- tin disulfide, ultrathin sheet, two layers, parallel, S over a deeper S: DFT (LDA) valence band maximum below the vacuum level 6.83 eV
- BiSbSTe2, ultrathin sheet, two layers, turned 180°, Te over Te: HSE06@PBE (remark: doubtful) valence band maximum below the vacuum level 5.07 eV
- BiAsSe2Te, sheet, two layers, parallel, Te over Bi: DFT (LDA) (remark: doubtful) valence band maximum below the vacuum level 5.79 eV
- WSeTe, ultrathin sheet, two layers, turned 180°, Te over Se: DFT-r2SCAN (remark: doubtful) valence band maximum below the vacuum level 5.47 eV
- Ga2TeSe, sheet, two layers, parallel, Te over Ga: r²SCAN+D3(BJ) (remark: doubtful) valence band maximum below the vacuum level 5.73 eV
- GaSe, sheet, two layers, turned 180°, Se over Ga: DFT (LDA) valence band maximum below the vacuum level 5.48 eV
- tungsten ditelluride, ultrathin sheet, two layers, turned 180°, Te over W: rev-vdW-DF2 valence band maximum below the vacuum level 4.87 eV
- tungsten disulfide, ultrathin sheet, two layers, parallel, S over S: rev-vdW-DF2 valence band maximum below the vacuum level 5.75 eV
- indium monotelluride, ultrathin sheet, two layers, parallel, Te over a hollow: RPBE+D3(BJ) (remark: doubtful) valence band maximum below the vacuum level 4.94 eV
- WSSe, sheet, two layers, turned 180°, S over a hollow: DFT-HSE06 (remark: doubtful) valence band maximum below the vacuum level 4.76 eV
- ordered In0.5Ga0.5S, ultrathin sheet, two layers, parallel, S over a hollow: DFT (LDA) (remark: doubtful) valence band maximum below the vacuum level 6.40 eV
- indium monosulfide, ultrathin sheet, two layers, turned 180°, S over a hollow: DFT (LDA) valence band maximum below the vacuum level 6.25 eV